{"compound": "Rb2AuH5", "space_group": "I4mm, No. 107", "method": "WC", "mean atomic volume [Å³/atom]": 19.3}